[CoF4]²⁻ in aqueous solution, tetrahedral, quartet; ωB97M-V/SMD//B3LYP-D4 with no outer waters; Wiberg bond order from Co to F 0.24
[CoF2(H2O)4]+ in water, oct., spin mult. 1; ωB97M-V/SMD//B3LYP-D4 with no outer waters; Wiberg bond order from Co to F 0.40; Wiberg bond order from Co to water 0.34